HSE06 at r²SCAN's lattice gives nitrogen-site oxygen in wurtzite GaN (charge +1, C3v symmetry, local vibrational mode: the highest of 2, 2-fold degenerate, in a phonon gap) (remark: its lab check passed, but had no case like this) a ν_harm of 428 cm^-1. r²SCAN on r²SCAN+rVV10 geometries predicts that reacted GaCl3 (inserted into a surface Si-Si bond) on Si(100)-(2×1), with one H on each dimer atom (coverage 0.85 per nm²) (remark: other products may be lower) has a vacuum level (VL) shift due to the adsorbate, referenced to the adsorbate-free surface of 0.98 eV. PBE0-D3(BJ)//ωB97X-D3(BJ) predicts that gaseous TeI2 (name: tellurium diiodide) (remark: not checked against measurements; probably a little low, as the bonds to iodine come out too short) has a vertical electron affinity of 1.38 eV and a negative-ion vertical detachment energy of 3.29 eV. r²SCAN predicts that a Zn atom (bonded to 3 O; to 4 O without the defect; 2.52 Å from the defect) at an O vacancy holding two H (charge +2; as one H on metal and a hydroxyl; the missing O was bonded to 1 In, 1 Ga and 2 Zn; nearest metals Ga at 1.8 Å, In at 2.1 Å, Zn at 2.4 Å, Zn at 2.5 Å and In at 3.5 Å) in melt-quenched amorphous InGaZnO4 (quench rate 270 K/ps) (remark: such values missed their lab check; a learned potential made the glass) has a ⁶⁷Zn C_Q of 50.5 MHz and an electric field gradient asymmetry parameter of 0.16. r²SCAN+rVV10 predicts that (2,4-dimethylpentadienyl)(ethylcyclopentadienyl)ruthenium adsorbed on a full inhibitor layer of acetic acid (bound by AcOH + OH* → C2H3O2* + H2O; 3.4 per nm²), less one molecule per cell, on amorphous SiO2 surface bearing 4.1 OH groups per nm² (1.45 nm² cell) (remark: not checked against measurements; one patch of a glass that a learned potential made; the slab has a lower form) has an adsorption energy of the intact molecule, negative when bound of -0.77 eV. rev-vdW-DF2 predicts that C in place of one Mo atom 2.4 Å below the Si-terminated Mo3Si(110) surface (remark: this method missed its lab check on pure metals; a host atom moved far off its site) has a substitutional defect formation energy (μ_C from gaseous CH4 minus 2 H2, μ_Mo from bulk solid Mo) of 3.93 eV and a ΔE_seg (this site minus the equivalent site at 4.1 Å depth) of -0.11 eV. PBE0-D3(BJ) on r²SCAN+rVV10 geometries gives the reaction Si-N + HF → Si-F + H-N of one molecule with one Si-N bond in amorphous Si2N2O (at one 1.75 Å bond picked for a low transition state, with the attacked Si bonded to 4 N, and the leaving N to 3 Si at angles of 115° and 154° to the bond) (remark: not checked against measurements; a learned potential made the glass) a ΔE(free molecule + empty glass → pre-reaction complex) of -0.29 eV. HSE gives the phosphorus interstitial in 2H-MoTe2 (P63/mmc, no. 194) (remark: a lower state may be missing; not converged with the cell's size; this method missed its lab check) a donor level (+1/0) above E_v of 0.91 eV and a donor ionization energy (+1/0) of 0.30 eV.